## 4H-SiC (space group P6$_{3}$mc), complex formed by a vanadium atom occupying a Si lattice site and the C vacancy, 4H polytype, charge -2, spin 1/2, on the hexagonal site of C and the quasi-cubic site of Si, about Cs symmetry, nucleus: Si with 3 C at 1.92 to 1.96 Å and 1 V at 2.58 Å, 2.58 Å from the atom with the most spin, mean of 2 alike
r2SCAN on HSE06 geometries results
Voronoi spin population of the atom: -0.042 electrons

## monoclinic HfO$_{2}$ (space group P2$_{1}$/c), Si$_\text{Hf}$-W$_\text{Hf}$ complex, charge -1, spin 1/2, about C1 symmetry, nucleus: W with 7 O at 2.04 to 2.18 Å, part of the defect and with the most spin
HSE results
remark: may be spin-contaminated
Voronoi spin population of the atom: 1.504 electrons
N$_{s}$↑ − N$_{s}$↓ in the atom's PAW sphere: 0.070 electrons
p contribution to the site's PAW-sphere spin magnetisation: 0.006 electrons
N$_{d}$↑ − N$_{d}$↓ in the atom's PAW sphere: 1.433 electrons
f-electron spin density integrated over the atomic PAW sphere: 0.001 electrons